DFT-PBEsol gives O grain-boundary diffusion in bcc Mo, Σ9 (221)/[11̄0] symmetric tilt boundary (remark: the same calculation in r2SCAN missed its lab check) a migration barrier of the interstitial O (along [1-10]) of 1.47 eV and a migration barrier of the interstitial O (along [11-4]) of 1.96 eV.